hexagonal ScAlCO (P6_3mc, no. 186), temperature: 300, carriers: holes, doping: 19 by r2SCAN meta-GGA => thermoelectric power factor (PF) anisotropy ratio, best/worst axis, with hole doping optimized for the best axis (AMSET, T = 300 K) 7.4, p-type zT_max at 300 K for an assumed κ_lat 0.59, hole deformation potential 3.6 eV, clamped-ion permittivity ε_∞ used for AMSET transport calculations 7.0, relative permittivity ε_r (static, AMSET input) 19.2
wurtzite-stannite Cu2CdGeS4 (Pmn2_1, no. 31), temperature: 300, carriers: holes, doping: 19 by r2SCAN meta-GGA => thermoelectric power factor (PF) anisotropy ratio, best/worst axis, with hole doping optimized for the best axis (AMSET, T = 300 K) 1.9, p-type zT_max at 300 K for an assumed κ_lat 0.15, hole deformation potential 1.7 eV, clamped-ion permittivity ε_∞ used for AMSET transport calculations 7.9, relative permittivity ε_r (static, AMSET input) 10.3, ħω_po 30 meV
tetragonal AgMg2AlTe4 (I-42m, no. 121), temperature: 300, carriers: holes, doping: 19 by r2SCAN meta-GGA => thermoelectric power factor (PF) anisotropy ratio, best/worst axis, with hole doping optimized for the best axis (AMSET, T = 300 K) 1.3, p-type zT_max at 300 K for an assumed κ_lat 0.27, hole deformation potential 0.7 eV, clamped-ion permittivity ε_∞ used for AMSET transport calculations 6.1
orthorhombic LiCd2InSe4 (Pmn2_1, no. 31), temperature: 300, carriers: holes, doping: 19 by r2SCAN meta-GGA => thermoelectric power factor (PF) anisotropy ratio, best/worst axis, with hole doping optimized for the best axis (AMSET, T = 300 K) 1.1, p-type zT_max at 300 K for an assumed κ_lat 0.30, hole deformation potential 1.3 eV, clamped-ion permittivity ε_∞ used for AMSET transport calculations 5.7, relative permittivity ε_r (static, AMSET input) 8.9
rhombohedral CdAlSbTe (R3m, no. 160), temperature: 300, carriers: holes, doping: 19 by r2SCAN meta-GGA => thermoelectric power factor (PF) anisotropy ratio, best/worst axis, with hole doping optimized for the best axis (AMSET, T = 300 K) 1.1, p-type zT_max at 300 K for an assumed κ_lat 0.27, hole deformation potential 2.2 eV, clamped-ion permittivity ε_∞ used for AMSET transport calculations 9.0, relative permittivity ε_r (static, AMSET input) 11.4
BeGeN2 (Pna21), temperature: 300, carriers: holes, doping: 19 by r2SCAN meta-GGA => thermoelectric power factor (PF) anisotropy ratio, best/worst axis, with hole doping optimized for the best axis (AMSET, T = 300 K) 1.3, hole deformation potential 2.6 eV, clamped-ion permittivity ε_∞ used for AMSET transport calculations 4.9, relative permittivity ε_r (static, AMSET input) 9.1, ħω_po 101 meV
chalcopyrite BeSnP2, temperature: 300, carriers: holes, doping: 19 by r2SCAN meta-GGA => thermoelectric power factor (PF) anisotropy ratio, best/worst axis, with hole doping optimized for the best axis (AMSET, T = 300 K) 1.0, p-type zT_max at 300 K for an assumed κ_lat 0.53, hole deformation potential 2.3 eV, clamped-ion permittivity ε_∞ used for AMSET transport calculations 9.8, relative permittivity ε_r (static, AMSET input) 11.8
tetragonal HgBeSe2 (I-42d, no. 122), temperature: 300, carriers: holes, doping: 19 by r2SCAN meta-GGA => thermoelectric power factor (PF) anisotropy ratio, best/worst axis, with hole doping optimized for the best axis (AMSET, T = 300 K) 1.2, p-type zT_max at 300 K for an assumed κ_lat 0.28, hole deformation potential 1.5 eV, clamped-ion permittivity ε_∞ used for AMSET transport calculations 7.9, relative permittivity ε_r (static, AMSET input) 15.5